[PBEsol+SOC] Fe7Al2 in No. 164: N(E) within ~0.2 eV of EF = 0.799 states/eV per atom, largest local spin magnetic moment μ_spin = 2.381 Bohr magnetons, max. abs. orbital moment on a single atom = 0.073 Bohr magnetons
[GGA-PBEsol] BaAuIn in No. 187: N(E) within ~0.2 eV of EF = 0.625 states/eV per atom, ⟨vF⟩ = 5.520 10⁵ m/s, G_VRH = 14.05 GPa, polycrystalline Young's modulus (Hill) = 37.91 GPa, C11 = 79.64 GPa, C12 = 54.61 GPa
[GGA-PBEsol] Al3Ga in Pm-3m: N(E) within ~0.2 eV of EF = 0.392 states/eV per atom, ⟨vF⟩ = 12.38 10⁵ m/s, G_VRH = 14.64 GPa, polycrystalline Young's modulus (Hill) = 41.24 GPa, C11 = 86.44 GPa, C12 = 69.38 GPa
[vdW-DF-cx] AgCu2AuSn2 in I4mm, +5.4% shear strain between [110] and [001]: N(E) within ~0.2 eV of EF = 0.310 states/eV per atom, ΔE vs. the undeformed cell = 2.042 meV per atom, shear stress τ = 0.613 GPa
[HSE] ordered CoGa0.5Al0.5 in No. 225: N(E) within ~0.2 eV of EF = 0.239 states/eV per atom, ⟨vF⟩ = 4.065 10⁵ m/s
[GGA-PBEsol] In3BP3Sb in P3m1: N(E) within ~0.2 eV of EF = 0.230 states/eV per atom
[mBEEF] VB2 (vanadium diboride) in No. 166: N(E) within ~0.2 eV of EF = 0.197 states/eV per atom
[LDA] Mg4AlSn in No. 123: N(E) within ~0.2 eV of EF = 0.324 states/eV per atom
[GGA-PBEsol] MnAlH6 in R-3: N(E) within ~0.2 eV of EF = 0.433 states/eV per atom, spin polarisation of the electronic states near the Fermi level = -83.04 %, G_VRH = 18.61 GPa, polycrystalline Young's modulus (Hill) = 47.44 GPa, C11 = 49.38 GPa, C12 = 26.17 GPa
[PBEsol+SOC] RbErTe2 in No. 166, on the lattice of KErTe2 (remark: doubtful): N(E) within ~0.2 eV of EF = 1.571 states/eV per atom
[GGA-PBEsol] D022 niobium trialuminide, -2.4% biaxial strain in the (110) plane: N(E) within ~0.2 eV of EF = 0.155 states/eV per atom, ⟨vF⟩ = 2.891 10⁵ m/s, ΔE vs. the undeformed cell = 20.52 meV per atom, ⟨σ∥⟩ (tension positive) = -9.190 GPa
[TPSS] Ti2Ta3 in R-3m: N(E) within ~0.2 eV of EF = 1.717 states/eV per atom